{"formula": "HZO", "sg": "Pc", "case": "Ti substituting for Hf paired with interstitial H, polar orthorhombic phase, Hf and Zr in alternate (001) planes, charge 0, spin 1/2, about C1 symmetry, nucleus: H with 1 O at 0.97 Å, 1 Ti at 2.30 Å and 1 Zr at 2.44 Å, part of the defect, 2.3 Å from the atom with the most spin", "xc": "r²SCAN on HSE06 geometries", "isotropic ¹H hyperfine coupling a [MHz]": 4.45, "axial ¹H hyperfine coupling b (A∥ = a + 2b) [MHz]": 6.62, "net spin on the atom (in its Voronoi cell) [electrons]": 0.011}
{"formula": "cubic yttria", "sg": "Ia-3", "case": "Ca substituting for Y paired with interstitial H, charge -1, spin 1/2, on the Y site with 6 O at a mean 2.28 Å, about C1 symmetry, nucleus: H with 1 O at 2.09 Å and 4 Y at 2.32 to 2.58 Å, part of the defect and with the most spin", "xc": "r²SCAN on HSE06 geometries", "remark": "this charge is never the stable one", "isotropic ¹H hyperfine coupling a [MHz]": 1037, "axial ¹H hyperfine coupling b (A∥ = a + 2b) [MHz]": -1.66, "net spin on the atom (in its Voronoi cell) [electrons]": 0.550}